According to PET-OMAD-S (machine-learned potential), SnPtS2Te2 [Imm2] (+2% [010] uniaxial strain) has a volume of 25.7 Å³/atom.